compound & symmetry & functional & D(E) averaged from about 0.2 eV below to about 0.2 eV above E$_F$ [states/eV per atom] \\
\hline
NbRu$_8$ & I4/mmm, #139 & BEEF-vdW & 1.127 \\
Ni$_4$FeGa$_5$ & P4/mmm, #123 & MGGAC & 0.394 \\
YGeSi & Cmcm, #63 & LDA+U & 0.430 \\
LaPd$_4$Al$_2$ & I4/mmm, #139 & PBEsol & 0.462 \\